| Compound | Space group | Case | Theory | Remark | Result |
|---|---|---|---|---|---|
| Cd<sub>3</sub>Zn<sub>2</sub>S<sub>2</sub>Se<sub>3</sub> | R3m | - | PBEsol | - | average electron effective mass 0.08 m₀ |
| HfCrP | P-62m | (10-10) facet, 22.7-Å-thick slab | PET-OMat-S (machine-learned potential) | - | surface energy per unit area 2.17 J m⁻² |
| Li<sub>3</sub>H<sub>3</sub>N<sub>2</sub> | Pm | neutral nitrogen vacancy defect (4-fold site), 32-atom supercell | r²SCAN | - | total spin moment per cell 1 Bohr magnetons; highest spin moment of any atom 0.136 Bohr magnetons |
| Zr<sub>2</sub>N | I4<sub>1</sub>/amd | (110) facet, 7.9-Å-thick slab | HSE06 | doubtful: it includes the strain energy of another functional's geometry | surface energy per unit area 2.49 J m⁻² |
| FrTl<sub>2</sub>Cl<sub>3</sub> | I4/mmm | (100) facet, 9.4-Å-thick slab | mBEEF | - | CBM depth below vacuum 1.90 eV |
| Na<sub>2</sub>ZrSe<sub>3</sub> | C2/m | - | mBEEF | - | theoretical bandgap 1.83 eV |
| Cd<sub>4</sub>ZnS<sub>4</sub>Te | R3m | (11-20) facet, 6.2-Å-thick slab | r²SCAN | - | ionization energy 5.90 eV |
| RuSi<sub>4</sub>P<sub>4</sub> | P1 | substitutional lead impurity at the silicon site (site 2 of 4), 1 of 16 replaced | r²SCAN | - | unit-cell edge length a 4.973 Å; lattice constant b 5.712 Å; lattice constant c 6.215 Å; mean dopant-site bond length (CN = 4) 2.567 Å; volumetric strain based on volume per atom 2.385 % |
| ScPd<sub>4</sub>Ga<sub>2</sub>Al | R-3m | (10-10) facet, 6.3-Å-thick slab | r²SCAN | - | workfunction 3.98 eV |
| Fe<sub>5</sub>Al<sub>6</sub> | Immm | - | MEAM (force field) | - | B<sub>0</sub> 105 GPa |
| MgGa2SnAs4 | I-42m | Cd substituting for Ga, 1 in 10 | HSE06 | - | theoretical width of the largest electronic gap close to E<sub>F</sub> 1.081 eV; theoretical E<sub>gap</sub> (HOMO-LUMO) 0.000 eV |
| La<sub>2</sub>ZnPtO<sub>6</sub> | R-3 | (11-20) facet, 5.7-Å-thick slab | WC | doubtful: it includes the strain energy of another functional's geometry | surface energy per unit area 1.41 J m⁻² |